Crystal & Symmetry & Case & Method & Trap level E$_{t}$ − E$_{v}$ (+/0) [eV] & Trap depth E$_{c}$ − E$_{t}$ (+/0) [eV] \\
\hline
rhombohedral copper tin phosphide Cu$_{4}$SnP$_{10}$ & R3m, No. 160 & $\mathrm{S_{P}}$ defect, site 9b, x/a = 0.16, y/b = 0.84, z/c = 0.83 & DD-RSH-CAM & 0.97 & 0.01 \\